First-principles data

Formula	Space group	Functional	net magnetization [μB per atom]
SnHfBa2S6	P2_1/c, #14	r2SCAN+rVV10	0.00
ordered Cd0.25Zn0.75O	Cmcm, #63	r2SCAN meta-GGA	0.00